orthorhombic C2A (Fmmm, No. 69), point defect N(O), 16n position, fractional coordinates 0.22, 0, 0.11 by r2SCAN with HSE06 band edges => 300 K emission peak width (FWHM) for capture of a CBM electron by the 0 charge state 0.74 eV
monoclinic PdGeO4 (C2/m, No. 12), point defect N(O), Wyckoff position 4i (0.39, 0, 0.14) by r2SCAN+rVV10 with HSE06 band edges => emission bandwidth at 300 K for hole capture by a center of charge -1 0.46 eV
orthorhombic MgZn2S3 (Imm2, No. 44), point defect V(Mg) by r2SCAN with HSE06 band edges => 300 K emission peak width (FWHM) for capture of a CBM electron by the -1 charge state 0.40 eV
trigonal Mg4Nb2O9 (P-3c1, No. 165), point defect Mg(i) by r2SCAN with HSE06 band edges (remark: further charges may be stable) => emission bandwidth at 300 K for hole capture by a center of charge +1 0.43 eV
beta-dibarium titanate, point defect K(Ba), 4e site (0.31, 0.16, 0.07) by r2SCAN with HSE06 band edges => 300 K emission peak width (FWHM) for capture of a CBM electron by the 0 charge state 0.71 eV
t-zirconium oxide, vanadium-on-Zr substitution by DD-RSH-CAM => 300 K emission peak width (FWHM) for capture of a CBM electron by the 0 charge state 0.85 eV
wurtzite-stannite Cu2HgGeS4 (Pmn21), Sb on Ge's site by r2SCAN with HSE06 band edges => emission bandwidth at 300 K for hole capture by a center of charge 0 0.32 eV
monoclinic Ag2Ga2Se3S (C2, No. 5), point defect V(S) by r2SCAN with HSE06 band edges => emission bandwidth at 300 K for hole capture by a center of charge -1 0.26 eV
hexagonal Cs2Ni3S4 (P6_3/mmc, No. 194), point defect P(S), 4e site (0, 0, 0.15) by r2SCAN+rVV10 with HSE06 band edges => emission bandwidth at 300 K for hole capture by a center of charge -1 0.27 eV
triclinic Sc11Nb3O24 (P1, No. 1), point defect W(Nb), 1a (0.51, 0.32, 0.65) by r2SCAN with HSE06 band edges (remark: further charges may be stable) => emission bandwidth at 300 K for hole capture by a center of charge 0 0.68 eV
hexagonal Al3BC3 (P6_3cm, No. 185), point defect V(Al), multiplicity 6, Wyckoff letter c, fractional position 0.35, 0, 0.89 by r2SCAN with HSE06 band edges (remark: further charges may be stable) => 300 K emission peak width (FWHM) for capture of a CBM electron by the -1 charge state 0.41 eV
tetragonal KNaNdTaO5 (P4/nmm, No. 129), point defect Zr(Nd) by r2SCAN with HSE06 band edges (remark: further charges may be stable) => emission bandwidth at 300 K for hole capture by a center of charge 0 0.62 eV